Formula & Space group & Case & Method & Remark & Surface energy σ [J/m2] \\
\hline
Y$_{2}$Zn$_{3}$ & No. 63 & (111) face & r²SCAN & perhaps lowered by a distortion & 1.12 \\